First-principles data

Within HSE06 ΔSCF on r²SCAN+rVV10 geometries, an F atom (bonded to Al of the surface) of reacted XeF2 (split into Xe (with no bond to the surface) and 2 × F (on Al)) on Al2O3 (amorphous, 7.2 surface F per nm²) (coverage 0.90 per nm²) (remark: its lab check passed, but had no case like this; one small patch, and a learned potential made the glass; the surface is metastable, as it has a lower form; other products may be lower) is found to have a F 1s binding energy (referenced to the vacuum level of the adsorbate-free surface, calibrated to one measured line) of 690.64 eV.

An F atom (in F5Mo; bonded to Mo; one of 2 alike) of the adsorbed product of the step O-H* + MoF6 → O-MoF5* + HF on hydroxyl-covered monoclinic HfO2(-111) with OH densities of 2.3 nm⁻² (terminal) and 2.3 nm⁻² (bridging) (coverage 0.76 per nm²) was studied in r²SCAN ΔSCF on r²SCAN+rVV10 geometries (remark: its lab check passed, but had no case like this; the product may have lower forms), where its F 1s binding energy (referenced to the vacuum level of the adsorbate-free surface, calibrated to one measured line) equals 689.78 eV.

An F atom (bonded to Al; accepting an H bond from O; one of 2 alike) of intact adsorbed AlF3 on α-cristobalite SiO2(101) with 4.9 Q³ silanols/nm² (coverage 0.61 per nm²) was studied in PBEsol ΔSCF on r²SCAN+rVV10 geometries (remark: its lab check passed, but had no case like this), where its F 1s binding energy (referenced to the vacuum level of the adsorbate-free surface, calibrated to one measured line) equals 691.51 eV.